DFT results

| compound | symmetry | case | theory | remark | result |
|---|---|---|---|---|---|
| 4H-silicon carbide | - | C-on-Si antisite defect paired with a B atom occupying a Si lattice site (C$_{\mathrm{Si}}$–B$_{\mathrm{Si}}$), 4H polytype, charge +1, C1 symmetry, local vibrational mode: the 3rd highest of 5 found about its light atoms, mostly of atoms other than the defect's C and B, in a phonon gap | PBEsol at r2SCAN's lattice | its lab check passed, but had no case like this; the structure may be metastable in r2SCAN; the structure changed as it relaxed; further local modes may be missing | harmonic wavenumber 667 cm-1 |
| clean Si(001)-2×1 | - | gain peak (mostly the Si-H stretch of SiH bonded to three Si) in the infrared difference spectrum (after less before, reacting groups only, field normal to the surface, 20 cm-1 line width) of the step SnH4(g) → SnH3* + H* (at the two atoms of one dimer (bare Si and bare Si)), 2.4 nm² cell | r2SCAN+rVV10 | the product may have lower forms | harmonic wavenumber 2160 cm-1 |
| baddeleyite-type hafnium oxide | - | interstitial Cu paired with a Si atom occupying a Hf lattice site (Cu$_{\mathrm{i}}$–Si$_{\mathrm{Hf}}$), charge -1, C1 symmetry, local vibrational mode: the highest of 2, mainly a stretch of O-Si | HSE06 at r2SCAN's lattice | its lab check passed, but had no case like this; may lie within the host's longitudinal optical band | harmonic wavenumber 865 cm-1 |
| α-alumina | - | interstitial H paired with a C atom occupying an O lattice site (H$_{\mathrm{i}}$–C$_{\mathrm{O}}$), charge +3, C1 symmetry, local vibrational mode: the 4th highest of 4 | r²SCAN | its lab check passed, but had no case like this | harmonic wavenumber 949 cm-1; harmonic wavenumber (¹³C in place of ¹²C at the defect's C) 927 cm-1; harmonic wavenumber (¹⁸O in place of ¹⁶O at an O 1.47 Å from the defect's C) 938 cm-1 |
| gaseous HfO2 | - | name: hafnium dioxide | ωB97X-D3(BJ) | - | harmonic wavenumber (mode 1 of 3 in ascending order) 289 cm-1; harmonic wavenumber (mode 2 of 3 in ascending order) 859 cm-1; harmonic wavenumber (mode 3 of 3 in ascending order) 944 cm-1 |
| β-Si$_{3}$N$_{4}$(0001) with 6.0 NH$_{2}$/nm² and 6.0 NH/nm² | - | band of the antisymmetric N-H stretch of hydrogen-bonded NH2 bonded to Si (one mode per cell) at the reacting site before the step N-MoF5* + NH3 → N-MoF4(NH2)* + HF (earlier: MoF6 binds at N-H and loses F as HF; one surface proton had also moved), 1.5 nm² cell | r2SCAN+rVV10 | such values missed their lab check in r2SCAN+rVV10 | harmonic wavenumber 3575 cm-1; harmonic wavenumber with D in place of H 2634 cm-1 |
| adsorbate-free Ru(0001) | - | band of the antisymmetric C-H stretch of CH3 bonded to Si (2 modes per cell) at the reacting site before the step Cl* + SiMe3* → SiMe3Cl (earlier: SiMe3Cl dissociates at its bond to Cl), 1.0 nm² cell | r2SCAN+rVV10 | such values missed their lab check in r2SCAN+rVV10 | harmonic wavenumber (intensity-weighted mean) 3085 cm-1; anharmonic wavenumber (Morse estimate) 2956 cm-1; harmonic wavenumber with D in place of H 2281 cm-1 |
| α-cristobalite SiO$_{2}$(101) with a single-silanol density of 4.9 nm⁻² | - | band of the C-C stretch of CH bonded to two C and Hf (the higher in wavenumber of 2 such; 2 modes per cell) at the reacting site before the step O-Hf(C5H5)(NMe2)2* → O-HfH(C5H5)(NMe2)* + MeN=CH2 (earlier: HfCp(NMe2)3 binds at O-H and loses NMe2 as HNMe2), 1.6 nm² cell | GGA-PBEsol | such values missed their lab check in r2SCAN+rVV10 | harmonic wavenumber (intensity-weighted mean) 1379 cm-1 |
| diamond (carbon) | - | interstitial H paired with interstitial C (H$_{\mathrm{i}}$–C$_{\mathrm{i}}$), charge +1, Cs symmetry, local vibrational mode: the 3rd highest of 6 found about its light atoms, a bend or wag of H across its bond to C | PBEsol at r2SCAN's lattice | - | harmonic wavenumber 1768 cm-1 |
| gallium nitride (GaN) | - | interstitial H paired with a P atom occupying a N lattice site (H$_{\mathrm{i}}$–P$_{\mathrm{N}}$), charge -1, Cs symmetry, local vibrational mode: the 2nd highest of 3 | HSE06 at r2SCAN's lattice | - | harmonic wavenumber 1375 cm-1 |
| clean Si0.5Ge0.5(001)-2×1 | - | band of the bend of SiH bonded to two Ge and Si (2 modes per cell) at the reacting site after the step SiH4(g) → SiH3* + H* (at the two atoms of one dimer (bare Si and bare Si)), 2.5 nm² cell | GGA-PBEsol | the product may have lower forms | harmonic wavenumber (intensity-weighted mean) 574 cm-1 |
| gaseous ReH2⁻ | - | quintet, anion of: rhenium dihydride | ωB97X-D3(BJ) | - | harmonic wavenumber (mode 1 of 4 in ascending order) 342 cm-1; harmonic wavenumber (mode 2 of 4 in ascending order) 342 cm-1; harmonic wavenumber (mode 3 of 4 in ascending order) 1450 cm-1; harmonic wavenumber (mode 4 of 4 in ascending order) 1760 cm-1 |
| Ge(100)-2×1 saturated with one OH and one H per dimer (OH groups aligned on one side of the row) | - | gain peak (mostly the antisymmetric C-H stretch of CH3 bonded to Si) in the infrared difference spectrum (after less before, reacting groups only, field normal to the surface, 20 cm-1 line width) of the step O-H* + SiMe3(NMe2) → O-SiMe3* + HNMe2, 1.3 nm² cell | r2SCAN+rVV10 | the product may have lower forms | harmonic wavenumber 3092 cm-1 |
| IGZO (InGaZnO$_{4}$) | #10 | interstitial H paired with interstitial F (H$_{\mathrm{i}}$–F$_{\mathrm{i}}$), Ga and Zn ordered in rows, charge 0, C1 symmetry, local vibrational mode: the highest of 6, mainly a stretch of O-H | r²SCAN | - | harmonic wavenumber 3629 cm-1; harmonic wavenumber (84-site cell, one k-point) 3618 cm-1; harmonic wavenumber (D in place of the defect's H) 2642 cm-1; harmonic wavenumber (¹⁸O in place of ¹⁶O at an O 0.97 Å from the defect's H) 3618 cm-1 |
| hexagonal lanthanum oxide | - | interstitial H paired with a N atom occupying an O lattice site (H$_{\mathrm{i}}$–N$_{\mathrm{O}}$), charge 0, at a 6-fold site of O, C3v symmetry, local vibrational mode: the 2nd highest of 2, a bend or wag of H across its bond to N, 2-fold degenerate | PBEsol at r2SCAN's lattice | - | harmonic wavenumber 749 cm-1 |
| gaseous SnOI | - | name: iodooxotin | ωB97X-D3(BJ) | - | harmonic wavenumber (mode 1 of 3 in ascending order) 97 cm-1; harmonic wavenumber (mode 2 of 3 in ascending order) 216 cm-1; harmonic wavenumber (mode 3 of 3 in ascending order) 576 cm-1 |